Simulation summary

Crystal & Symmetry & Case & Theory & Remark & Transverse Lorentz-force magnetoresistance Δρ/ρ (mean over three axes, B × MFP = 100 T nm) [%] & Transverse Lorentz-force magnetoresistance Δρ/ρ (mean over three axes, B × MFP = 1000 T nm) [%] & Longitudinal orbital MR ratio [ρ(B) − ρ(0)]/ρ(0) at Bℓ = 100 T nm, three-axis mean [%] & Longitudinal orbital MR ratio [ρ(B) − ρ(0)]/ρ(0) at Bℓ = 1000 T nm, three-axis mean [%] \\
\hline
rhenium monosilicide & P213, No. 198 & r²SCAN geometry & LAK + Boltzmann transport with a constant mean free path & not checked against measurements & 0.51 & 25 & 0.15 & 7.2 \\
Rb2SbBr6 & Fm-3m & r2SCAN structure & r2SCAN + Boltzmann transport with a constant mean free path & not checked against measurements; without dispersion, so weakly bound layers or chains may lie too far apart & 0.23 & 15 & 0.40 & 19 \\
TaNi2Te2 & Pnma & r2SCAN structure, axes b < a < c & r2SCAN+SOC + Boltzmann transport with a constant mean free path & not checked against measurements; without dispersion, so weakly bound layers or chains may lie too far apart & 3.1 & 96 & 0.68 & 13 \\
Ni3Bi2S2 & C2/m, No. 12 & crystal structure from r²SCAN, lattice constants ordered c < b < a & LAK + Boltzmann transport with a constant mean free path & not checked against measurements & 1.3 & 40 & 0.70 & 17 \\
Hf2Zn & I4/mmm & r2SCAN structure & r2SCAN + Boltzmann transport with a constant mean free path & not checked against measurements & 0.62 & 28 & 0.38 & 18 \\
A15 V3As & - & r²SCAN geometry & r2SCAN+SOC + Boltzmann transport with a constant mean free path & not checked against measurements & 4.4 & 95 & 1.3 & 16 \\
Li5Tl2 & R-3m & r2SCAN structure & HSE06 + Boltzmann transport with a constant mean free path & not checked against measurements & 1.3 & 38 & 0.51 & 16 \\
LuAlB4 & Pbam, No. 55 & r2SCAN-optimized geometry with lattice parameters c < a < b & HSE06 + Boltzmann transport with a constant mean free path & not checked against measurements & 4.4 & 71 & 2.2 & 23 \\
CaPtGe & Pnma, No. 62 & r2SCAN cell and atomic positions, with c > a > b & PBEsol + Boltzmann transport with a constant mean free path & not checked against measurements & 2.2 & 39 & 0.86 & 18 \\
Ca3Al2Ge2 & Immm & r2SCAN structure, axes a < b < c & r2SCAN+SOC + Boltzmann transport with a constant mean free path & not checked against measurements & 0.60 & 28 & 0.38 & 12 \\
YIrSn & Pnma, No. 62 & r2SCAN cell and atomic positions, with c > a > b & PBEsol + Boltzmann transport with a constant mean free path & not checked against measurements & 2.6 & 53 & 1.2 & 18 \\
Lu5Ge3 & P63/mcm & r2SCAN structure & LAK + Boltzmann transport with a constant mean free path & not checked against measurements & 2.0 & 44 & 0.77 & 14 \\
La4C2Cl5 & Immm, No. 71 & r2SCAN-relaxed structure, a < b < c & HSE06 + Boltzmann transport with a constant mean free path & not checked against measurements; without dispersion, so weakly bound layers or chains may lie too far apart & 0.93 & 54 & 0.46 & 9.2 \\
FeB-type titanium monosilicide & - & r2SCAN-relaxed structure, b < c < a & HSE06 + Boltzmann transport with a constant mean free path & not checked against measurements & 5.1 & 150 & 2.2 & 39 \\
Sr3Sn5 & Cmcm, No. 63 & r2SCAN cell and atomic positions, with c > a > b & PBEsol + Boltzmann transport with a constant mean free path & not checked against measurements & 3.7 & 88 & 2.0 & 36 \\
Sc3NiC4 & Immm & r2SCAN structure, axes a < b < c & LAK + Boltzmann transport with a constant mean free path & not checked against measurements & 1.7 & 70 & 0.36 & 8.6 \\
molybdenum nickel boride & Immm, No. 71 & r2SCAN-relaxed structure, a < b < c & PBEsol + Boltzmann transport with a constant mean free path & not checked against measurements & 2.6 & 64 & 1.3 & 24 \\
LuPt & Pnma, No. 62 & r2SCAN-relaxed structure, b < c < a & r2SCAN+SOC + Boltzmann transport with a constant mean free path & not checked against measurements & 2.0 & 57 & 0.83 & 16 \\
BaCuN & C2/c, No. 15 & r2SCAN-relaxed structure, b < c < a & LAK + Boltzmann transport with a constant mean free path & not checked against measurements; its Fermi surface is small, so slight doping could change this greatly; it has a gap, or nearly one, in some functional, so may be no metal & 5.0 & 230 & 0.83 & 5.2 \\
ZrReSi & P-62m, No. 189 & r²SCAN geometry & r2SCAN+SOC + Boltzmann transport with a constant mean free path & not checked against measurements & 1.9 & 49 & 0.90 & 15 \\
AlB2-type vanadium diboride & - & r²SCAN geometry & LAK + Boltzmann transport with a constant mean free path & not checked against measurements & 0.38 & 17 & 0.17 & 8.9 \\
3R-Nb2CS2 & - & r²SCAN geometry & LAK + Boltzmann transport with a constant mean free path & not checked against measurements; without dispersion, so weakly bound layers or chains may lie too far apart & 1.6 & 54 & 0.76 & 20 \\
L21 LaAg2In & - & r²SCAN geometry & r2SCAN + Boltzmann transport with a constant mean free path & not checked against measurements; the lattice has imaginary phonons at 295 K in one or more functionals & 1.7 & 66 & 0.59 & 13 \\
Pd2As & Cmc21, No. 36 & r2SCAN-optimized geometry with lattice parameters a < c < b & PBEsol + Boltzmann transport with a constant mean free path & not checked against measurements & 2.3 & 78 & 1.0 & 20 \\